Calculated properties

At the r2SCAN+D3(BJ) level, Ag₂Bi₂O₂SSe (P4mm) shows a minimum optical phonon frequency ω_min at the Γ point (imaginary modes negative) of 33.16 1/cm.